Within r2SCAN meta-GGA, tetragonal intermetallic HfZr₂NiRu₂ (space group I4mm) (remark: doubtful: the cell and its end members may not have kept one structure) is found to have an energy of mixing from HfZr2Ru3 and HfZr2Ni3 in the P4/mmm structure of 31.73 meV/atom. Hf2Zr4Ni5Ru (space group I4mm) was studied in HSEsol (remark: doubtful: the cell and its end members may not have kept one structure), where its energy of mixing from HfZr2Ru3 and HfZr2Ni3 in the P4/mmm structure equals 14.73 meV/atom.